Computed values

MnFe2O4 [R3m] | r²SCAN+U+rVV10 | E_form: -1.72 eV atom⁻¹ [experimental value: MnFe2O4 (cubic, Fd-3m): formation enthalpy = -1228.8 kJ/mol (298 K)]
triclinic Ti5LiK2O12 [P1, triclinic] | r²SCAN+U (remark: the magnetic order is undecided) | maximum local magnetic moment: 0.76 Bohr magnetons | volume magnetization μ0M: 0.04 T | FM stabilisation energy against the most favourable competing order: 0.0 meV per magnetic atom
K2Ti5Te8 [P2/m] | r²SCAN | mean atomic volume: 27.8 A^3/atom
Mg2TiO4 [P1] | r²SCAN | crystallographic density Dx: 3.56 g/cm³ | E_compound − E_competing phases: 115 meV per atom | energy of cohesion: 5.83 eV atom⁻¹ [experimental value: Mg2TiO4 (Fd-3m): density = 3.52 g/cm³ (293 K)]